Calculated properties

Within DFT-LDA, trigonal NbRe2S3Se3 (P3m1, No. 156) (remark: doubtful: it includes the strain energy of another functional's geometry) is found to have a ΔHf of -0.55 eV per atom.
tetragonal Ru2N (I41/amd, No. 141) was studied in RPA@r²SCAN, where its ΔHf equals 0.52 eV per atom.
Within DFT-LDA, orthorhombic Sc2ZrNiCu2Al3 (Amm2, No. 38) (remark: doubtful: it includes the strain energy of another functional's geometry) is found to have a ΔHf of -0.54 eV per atom.
Within DFT (PBEsol), Cu2GaScO4 (P-3m1) is found to have a ΔHf of -1.90 eV per atom.
Within HSE06 hybrid DFT, tetragonal Hf3Nb2C3N2 (I4/mmm, No. 139) is found to have a ΔHf of -1.22 eV per atom.
trigonal Sn2In2Te5 (P3m1, No. 156) (ordered, space group P3m1, 36% unlike pairs) was studied in HSE06 hybrid DFT (remark: doubtful: it includes the strain energy of another functional's geometry), where its ΔHf equals -0.30 eV per atom.
Within HSE06 hybrid DFT, monoclinic SnHg2Zn3Se6 (C2, No. 5) (remark: doubtful: it includes the strain energy of another functional's geometry) is found to have a ΔHf of -0.37 eV per atom.
Within r²SCAN+D3(BJ), tetragonal AgH4WNO4 (I-4, No. 82) is found to have a ΔHf of -1.06 eV per atom.
monoclinic ThSnSe3 (P21/m, No. 11) was studied in MACE-MPA-0 (machine-learned potential), where its ΔHf equals -1.20 eV per atom.
Within r2SCAN meta-GGA, rhombohedral Sb2Te3 (R-3c, No. 167) is found to have a ΔHf of -0.02 eV per atom. Experiment gives Sb2Te3 (rhombohedral, R-3m) a formation enthalpy of -0.117 eV/atom (298 K).
orthorhombic LaCoAl4 (Cmcm, No. 63) was studied in r2SCAN meta-GGA (remark: doubtful: it includes the strain energy of another functional's geometry), where its ΔHf equals -0.47 eV per atom.
Within r²SCAN+rVV10, triclinic W2O3I2Br2 (P1, No. 1) is found to have a ΔHf of -1.42 eV per atom.